Computed values

Crystal, Space group, Functional, Hole mass (harmonic mean over directions) [m_e]
CuCNSe, P63mc, r2SCAN+D3(BJ), 0.566